DFT results

compound & symmetry & system & method & remark & net spin magnetization summed over all B sites [electrons] & net spin magnetization summed over all N sites [electrons] & net spin magnetization summed over all Si sites [electrons] \\
\hline
BN & F-43m & Si on B's site, charge 0, spin 1/2, about C3v symmetry & HSE06 & this charge is never the stable one; the cell is far too small for this state & 0.69 & 0.26 & 0.04 \\